Simulation summary

compound	space group	case	functional	remark	result
half-Heusler IrMnSb	F-43m	neutral Sb interstitial, 24-atom cell, from the pure elements	BLYP	doubtful: it includes the strain energy of another functional's geometry	formation energy E_f 3.85 eV
PdPtSe2S2	-	ultrathin sheet	PBEsol	-	ionization energy 5.34 eV
cubic Ru3Pt	Pm-3m, #221	neutral platinum vacancy, 32-atom host supercell, Pt-rich regime	PET-OMAD-S (machine-learned potential)	-	formation energy E_f 3.39 eV
hexagonal Zr2TiNb3	P-6m2, #187	-	PET-OMAD-S (machine-learned potential)	doubtful: the cell and its end members may not have kept one structure	formation energy referenced to the P-6m2 phases of ZrTi2 and ZrNb2 0.395 meV atom⁻¹